DFT results

Calculations on Hf-substituted perovskite SrTiO3 (1 Hf on Ti sites per 4 formula units) ((001) epilayer with 0% strain along both in-plane directions, space group P1, referred to pseudocubic axes a ≤ b, monodomain, constant strain, 0 K) with r²SCAN+rVV10 with PBEsol's Born charges and ε∞ (remark: this method missed its lab check; for one orientation of the dopants; the cell is polar, so this may be a frozen ferroelectric's response; omits the quantum motion that keeps real SrTiO3 non-polar) yield a lowest principal static permittivity of 51.5, a middle principal static permittivity of 87.4 and a highest principal static permittivity of 116.

Calculations on an isolated K⁰–Br⁰ atom pair (energetically lowest electronic state obtained) with scalar-relativistic r²SCAN yield a highest occupied orbital energy (0.5 Å apart) of -3.97 eV, a highest occupied orbital energy (0.6 Å apart) of -3.83 eV, a highest occupied orbital energy (0.7 Å apart) of -4.36 eV, a highest occupied orbital energy (0.8 Å apart) of -3.72 eV, a highest occupied orbital energy (0.9 Å apart) of -2.43 eV and a highest occupied orbital energy (1 Å apart) of -2.73 eV.

With CCSD(T)//ωB97X-D3(BJ), we obtain for the gas-phase dissociative electron attachment e⁻ + Ru(NMe2) → Ru + NMe2⁻ (remark: not checked against measurements; an atom's spin-orbit lowering may be too small) a thermochemical threshold energy at 0 K of 1.79 eV.

Calculations on interstitial Hf in monoclinic HfO2 (P21/c) (net spin 0 μB at charge +4 and 1 μB at charge +3) with DD-r²SCAN (remark: an unsure charge correction; the host also self-traps holes; such values missed their lab check) yield a vertical emission energy if radiative (hole capture at charge +3) of 2.81 eV and a vertical photoionization energy (hole release from charge +4) of 4.58 eV.

With r²SCAN+rVV10, we obtain for one HF molecule in hydrogenated a-SiCN containing 21 atom % H (Si46N32C26H28 supercell) (at the diffusion bottleneck of one model cell, within a ring of 9 silicon, 4 carbon and 5 nitrogen atoms, centred 1.35 Å from the nearest atom of the undistorted glass, with a closest contact of 1.80 Å between H and H) (remark: the glass is a bond-switching model; for the intact gas, which may also react with the glass) a length of the hop over the barrier of 6.0 Å, a largest net move of an atom of the glass in the hop over the barrier of 0.3 Å, a barrier of that single hop from its shallower side (at coarser settings) of 1.41 eV and a barrier of that single hop from its deeper side (at coarser settings) of 1.70 eV.

With transition-state theory with Eckart tunneling on PBE0-D3(BJ)//ωB97X-D3(BJ), we obtain for the oxidative addition Pt(CH3)2(CO)2(g) + H2(g) → PtH2(CH3)2(CO)2(g) (remark: the same calculation in ωB97M-V missed its lab check on rates; may be far slower at low pressure) a log10 of the rate constant in cm³ molecule⁻¹ s⁻¹ (100 °C, high-pressure limit) of -27.6, a log10 of the rate constant in cm³ molecule⁻¹ s⁻¹ (200 °C, high-pressure limit) of -24.3, a log10 of the rate constant in cm³ molecule⁻¹ s⁻¹ (300 °C, high-pressure limit) of -22.2 and a log10 of the rate constant in cm³ molecule⁻¹ s⁻¹ (400 °C, high-pressure limit) of -20.7.

With B3LYP-D4/C-PCM with no outer waters, we obtain for the aqueous [NbF5(OH)]⁻ ion (S = 0 state in an octahedral environment) a shortest bond length from Nb to F of 1.933 Å, a longest bond length from Nb to F of 1.953 Å and a bond length from Nb to hydroxide of 1.862 Å.

With r²SCAN with semicore states, we obtain for a Zn atom (bonded to 4 O at 1.95 to 2.20 Å) in non-crystalline In–Ga–Zn oxide with [In]:[Ga]:[Zn] = 2:1:2 (quenched sample no. 3, free of defects) (remark: such values missed their lab check; a learned potential made the glass) a quadrupole coupling C_Q of ⁶⁷Zn of 28.9 MHz.

Calculations on molybdenum adatom on free-standing monolayer hexagonal BN with r²SCAN+rVV10 (remark: not checked against measurements) yield a formation energy when neutral (from bcc Mo) of 5.74 eV.

With r²SCAN+rVV10, we obtain for the reaction O-H* + AlMe2(OiPr) → O-AlMe(OiPr)* + CH4 (AlMe2(OiPr) = isopropoxodimethylaluminium) on methylated amorphous SiO2 (a model of SiOCH), with 2.8 Si-CH3 and 1.4 OH per nm² (1.45 nm² cell) (remark: one patch of a glass that a learned potential made; the slab may have a lower form) a length of the new Al-O bond in the product of 1.70 Å.

With RPBE, we obtain for adsorbed Pd cluster of size n = 5 on Mo(110) (lowest-energy isomer identified, without surface reaction) (remark: the same calculation in r2SCAN+rVV10 missed its lab check) a binding energy per atom against isolated adatoms (positive if bound) of 0.06 eV, an energy to detach one atom as an isolated adatom of 0.12 eV, a binding energy per atom against free atoms (positive if bound) of 3.83 eV and an energy to split into adsorbed clusters of 3 and 2 atoms of 0.18 eV.

With HSE06 on r²SCAN+rVV10 geometries, we obtain for a 5-layer stack of InSe in AbbA CaaC AbbA CaaC AbbA stacking (sites labeled bottom to top, uppercase for anions and lowercase for cations) (remark: not checked against measurements) a mean electrostatic potential at layer 2's atoms minus layer 1's (from the bottom) of 13.7 mV, a mean electrostatic potential at layer 3's atoms minus layer 2's (from the bottom) of 0.5 mV, a mean electrostatic potential at layer 4's atoms minus layer 3's (from the bottom) of -0.5 mV and a mean electrostatic potential at layer 5's atoms minus layer 4's (from the bottom) of -13.7 mV.

With DFT-HSE06, we obtain for antisite silicon on the hafnium sublattice in hafnon (hafnium silicate) (charge +2, spin 1, about C1 symmetry, nucleus: O with 1 Si at 1.67 Å and 1 Hf at 2.15 Å, 2.85 Å from the atom with the most spin) (remark: a lower, rearranged state exists) a net p spin on the atom (in its PAW sphere) of 0.615 electrons.

Calculations on Ti in place of one Ni atom 5.2 Å below the ferromagnetic Ni(100) surface with RPBE on rescaled rev-vdW-DF2 geometries (remark: the same calculation in rev-vdW-DF2 missed its lab check on pure metals) yield a substitution energy (Ti taken from solid Ti, Ni returned to ferromagnetic solid Ni) of -1.42 eV.

With RPBE + Boltzmann transport with electron-phonon scattering, we obtain for L21 Au2ZrIn (remark: the same calculation in r2SCAN missed its lab check on Hall coefficients for a constant mean free path) an ordinary weak-field Hall coefficient at 295 K (negative if electron-like) of -4.84 ×10⁻¹⁰ m³/C and a phonon-limited Hall mobility at 295 K of 20 cm²/(V s).

Calculations on the aqueous cleavage of the Ge-H bond of GeH(GeH3)F-H (a cluster model of germanium) by water (3 further explicit waters, in pure water, an alternative to the lowest path found, direct path with no adduct) with PBE0-D3(BJ)/SMD//B3LYP-D4 (remark: this method missed its lab check; ωB97M-V's barriers for Ge and SiGe are far above those from measured etch rates) yield a Gibbs energy barrier at 25 °C (largest rise from the reactants or any minimum reached first) of 134.2 kJ/mol.